Simulation summary

Calculations on the arsenic-manganese pair (AsN–MnGa) in gallium nitride (GaN) (charge -1, spin 5/2, about C3v symmetry, nucleus: Mn with 3 N at 2.05 Å and 1 As at 2.35 Å, part of the defect and with the most spin) with DD-PBE0 on HSE06 geometries (remark: not checked against measurements) yield a quadrupole coupling eQVzz/h of ⁵⁵Mn of 36.7 MHz.
With r2SCAN+rVV10, we obtain for antipolar orthorhombic (Pbca) HfO2 with Mg on 3.12% of the cation sites, compensating vacancies on 1.56% of the O sites and uncompensated vacancies on 1.56% of the O sites (stress-free, one quasi-random Hf31MgO62 cell) a mean Bader charge of Mg of 1.77 e, a mean Bader charge of Hf of 2.69 e and a mean Bader charge of O of -1.37 e.
Calculations on the aqueous cleavage of the Si-Si bond of SiHF-Si on an edge of a ten-atom silicon cage capped with H, as on a (100) face (a cluster model of silicon), by F⁻ with NH<sub>4</sub>⁺ (3 further explicit waters, etchant at 1 mol/L, its parts already together, associative path) with r2SCAN-D4/SMD//B3LYP-D4 (remark: this method missed its lab check; no saddle was found, so a constrained structure stands in for it; in ωB97M-V/SMD it lies below a neighboring minimum, so is no barrier from that side) yield a Gibbs energy of the second transition state relative to the separated reactants (Si-Si breaks, 25 °C) of 53.5 kJ/mol.
With r2SCAN meta-GGA, we obtain for an O atom (bonded to 3 Ga; to 2 Ga without the defect; 3.96 Å from the defect) at an O vacancy holding one H (charge +1; as H on metal; the missing O was bonded to 3 Ga; nearest metals Ga at 1.8 Å, Ga at 2.0 Å, Ga at 2.1 Å, Ga at 3.1 Å and Ga at 3.6 Å) in amorphous ternary oxide containing indium and gallium in a mole ratio of 1 to 5 (remark: not checked against measurements; a learned potential made the glass; without the cell's charged background, about 0.2 eV higher per unit of positive charge; with the core hole its sign may differ) an initial-state O 1s binding-energy shift (relative to its element's mean in the defect-free film) of -0.33 eV and an initial-state O 1s binding-energy shift (relative to the same atom without the defect) of 0.07 eV.
Calculations on atomic H adsorbed on Ni-terminated δ-Ni2Si(100) (axes b < a < c) precovered with 3.8 SiCl per nm² (1.05 nm² cell) with rev-vdW-DF2 yield a net Bader charge on the adsorbate of -0.19 e, a work function change on adsorption of -0.01 eV and a highest harmonic wavenumber of the adsorbate of 1333 cm-1.
With harmonic transition-state theory on RPBE//rev-vdW-DF2, we obtain for dissociation of adsorbed SiH<sub>3</sub>CH<sub>3</sub> into SiH<sub>2</sub>CH<sub>3</sub>* and H* on Si-terminated TaSi<sub>2</sub>(10-12) bearing 7.9 CH<sub>3</sub> per nm² (1.53 nm² cell) (remark: the surface itself rearranges; the layer rearranges into a higher form than its reference, and a lower one may exist; an adsorbed state may be short-lived; the layer has a lower arrangement that the search missed; counts from the reactant's rearranged layer; the top may be too high, as its layer is in a higher form than the reactant's; only an estimate, as no saddle converged) a log10 of the backward rate constant in s⁻¹ (300 °C, per site at unit coverages) of 8.8.
Calculations on an antiparallel bilayer of GaSe-type InS on ZrSe2 in AbC CbbC stacking (sites lettered from the bottom, anions in capitals, strained to a common lattice) with rev-vdW-DF2 (remark: not checked against measurements) yield an electrostatic potential step (vacuum above minus below) of 88.8 mV.
Calculations on Si at the Sn site of monolayer SnSe in its puckered, phosphorene-type phase (free-standing) with rev-vdW-DF2 (remark: not checked against measurements) yield a formation energy when neutral (from diamond-structure Si and α-Sn) of 1.01 eV.
With HSE06 hybrid DFT, we obtain for the boron-germanium pair (BSi–GeSi) in 4H-silicon carbide (4H polytype, charge 0, spin 1/2, on the hexagonal site of Si and the hexagonal site of Si, about C1 symmetry, nucleus: C with 4 Si at 1.88 to 1.89 Å, 2.96 Å from the atom with the most spin) an isotropic ¹³C hyperfine coupling a of 13.3 MHz, an axial ¹³C hyperfine coupling b (A∥ = a + 2b) of 4.69 MHz, a net spin on the atom (in its Voronoi cell) of 0.042 electrons, a net s spin on the atom (in its PAW sphere) of 0.003 electrons and a net p spin on the atom (in its PAW sphere) of 0.025 electrons.
With r2SCAN ΔSCF on r2SCAN+rVV10 geometries, we obtain for a Cl atom (in Cl4Ta; bonded to Ta; one of 4 alike) of the adsorbed product of the step O-H* + TaCl5 → O-TaCl4* + HCl on hydroxylated hexagonal La<sub>2</sub>O<sub>3</sub>(0001) (10.0 OH/nm²) (coverage 0.83 per nm²) (remark: not checked against measurements; one of several forms of this termination; the surface is metastable, as it has a lower form; the product may have lower forms) an initial-state part of the Cl 2p3/2 shift (relative to Cl bonded to Ta in gaseous TaCl5, a mean over 5 such atoms) of -1.46 eV.
Calculations on B on Be's site next to F on O's site in wurtzite BeO (space group P63mc) (charge 0, atom: F with 3 Be at 1.66 to 1.72 Å, part of the defect) with r2SCAN ΔSCF (remark: such values missed their lab check, which had only other elements) yield a core-level F 1s binding-energy shift (relative to F on O's site at charge +1) of -1.08 eV, an initial-state part of the F 1s shift (relative to F on O's site at charge +1) of -1.34 eV and a final-state (screening) part of the F 1s shift (relative to F on O's site at charge +1) of 0.26 eV.
Calculations on the nitrogen-nitrogen pair (NO–NO) in zircon-type hafnium silicate (charge +1, spin 1/2, about C1 symmetry, nucleus: N with 1 N at 1.37 Å, 1 Si at 1.78 Å and 1 Hf at 2.14 Å, part of the defect and with the most spin) with DD-PBE0 on HSE06 geometries (remark: a lower, rearranged state exists) yield an isotropic ¹⁴N hyperfine coupling a of 28.9 MHz, an axial ¹⁴N hyperfine coupling b (A∥ = a + 2b) of 31.5 MHz, a quadrupole coupling eQVzz/h of ¹⁴N of -4.27 MHz and a net spin on the atom (in its Voronoi cell) of 0.613 electrons.